DFT results

compound & system & functional & remark & result \\
\hline
monoclinic HfO$_2$(001) after amination to coverages of 3.8 nm⁻² bridging NH$_2$ and 3.8 nm⁻² bridging OH & reaction O-H* + HfCl4 → O-HfCl3* + HCl at a full inhibitor layer of butanethiol (bound by BuSH + NH2* → C4H9S* + NH3; 3.8 per nm²), at a gas pressure of 10 Pa, in a 1.06 nm² simulation cell & transition-state theory on rev-vdW-DF2//r²SCAN+rVV10 & not checked against measurements; from a constrained structure, not a true saddle; other bonds change too; the slab has a lower form; the top is only an upper limit; the top may be a constrained point on the way into the layer; with estimated vibrations & log10(net TOF / s⁻¹) at 150 °C, without competing reactions -7.1; log10(net TOF / s⁻¹) at 250 °C, without competing reactions -5.9; log10(net TOF / s⁻¹) at 350 °C, without competing reactions -5.1 \\
bare Cu(111) surface & reaction C5H9O2* → C5H9O* + O* at a full inhibitor layer of pivalic acid (bound by tBuCOOH → C5H9O2* + ½ H2; 3.4 per nm²), in-plane cell area 1.48 nm² & transition-state theory on rev-vdW-DF2//r²SCAN+rVV10 & r2SCAN+rVV10 missed its lab check on layers' densities and losses; faster ways of decomposing weren't searched; other bonds change too; the product can fall back, so it assumes a further step that takes 1 s; the products may lie far above their lowest places; with estimated vibrations & log10(net TOF / s⁻¹) at 150 °C, without competing reactions -18.4; log10(net TOF / s⁻¹) at 250 °C, without competing reactions -15.0; log10(net TOF / s⁻¹) at 350 °C, without competing reactions -12.6; log10(net TOF / s⁻¹) at 450 °C, without competing reactions -10.9 \\
methylated amorphous SiO2 (a model of SiOCH), with 2.8 Si-CH3 and 1.4 OH per nm², carrying the product of O-H* + Mo(C6H6)2 → O-Mo(C6H6)(C6H6·H)* & reaction Mo(C6H6)(C6H6·H)* + H2 → Mo(C6H6·H)(H2)* + C6H6 (with the co-reactant's H-H bond parted), at a gas pressure of 10 Pa, in a 1.45 nm² simulation cell & transition-state theory on rev-vdW-DF2//r²SCAN+rVV10 & not checked against measurements; a lower path may exist; one patch of a glass that a learned potential made; the adsorbed product is no minimum; the slab may have a lower form & log10(net TOF / s⁻¹) at 150 °C, without competing reactions -5.9; log10(net TOF / s⁻¹) at 250 °C, without competing reactions -4.1; log10(net TOF / s⁻¹) at 350 °C, without competing reactions -2.9; log10(net TOF / s⁻¹) at 450 °C, without competing reactions -1.9 \\
bare TiN(100) & reaction Ru(tmm)(CO)3 → Ru(tmm)(CO)2* + CO* (Ru(tmm)(CO)3 = tricarbonyl(trimethylenemethane)ruthenium) at a full inhibitor layer of butylsilane (bound by SiH3(nBu) → SiC4H11* + ½ H2; 5.6 per nm²), less one molecule per cell,, 1.78 nm² cell, gas at 10 Pa & transition-state theory on r²SCAN+rVV10 & not checked against measurements; a by-product's leaving isn't counted; an unconfirmed saddle; the product can fall back, so it assumes a further step that takes 1 s; with estimated vibrations & log10(net TOF / s⁻¹) at 150 °C, without competing reactions -28.3; log10(net TOF / s⁻¹) at 250 °C, without competing reactions -25.5; log10(net TOF / s⁻¹) at 350 °C, without competing reactions -23.5 \\